1. TaNi (Pm-3m): HISS (remark: doubtful: a missing or small moment may come from starting with too little spin, or none) mean density of states in a window of roughly ±0.2 eV centred on EF 1.228 states/eV per atom, Fermi velocity averaged over the Fermi surface 3.585 10⁵ m/s